Simulation summary

crystal  symmetry  theory  result
RbAgPdCl6  #146  HSEsol  mean atomic volume 25.8 Å3/atom
Na2CaCdSb2  Pmc21  HSE  calculated minimum direct energy gap 0.98 eV
Cu2Mg3O4Cl2  #139  r²SCAN  maximum local magnetic moment 0.49 μ_B; magnetic polarization J 0.00 T; FM stabilisation energy against the most favourable competing order -71 meV per magnetic atom
Co5O8  #5  r2SCAN+U  crystallographic density D_x 5.45 g/cm^3; formation energy with respect to competing phases 99 meV/atom